Task: estimate the r2SCAN+rVV10 result for Si(100)-(2×1) with one H on each dimer atom and adsorbed CHF$_{3}$ (adsorbed as the whole molecule, 0.85 per square nanometre).
Answer: minimum nonbonded F(ads)···Si(surf) distance 3.42 Å, largest change in carbon-fluorine bond length on adsorption 0.007 Å and largest change in carbon-hydrogen bond length on adsorption 0.000 Å